DFT results

Q: What does hybrid DFT (HSE06) give for monoclinic B₅P₂AsBi₂ (space group C2)?
A: The computed E_g is 1.50 eV.

Q: What does PET-OMat-S+D3(BJ) (machine-learned potential) give for rhombohedral K₃Cu₃P₂ (space group R-3m) (at 4 GPa)?
A: The lowest Γ-point phonon frequency excluding acoustic modes (imaginary reported as negative) is 97.24 1/cm.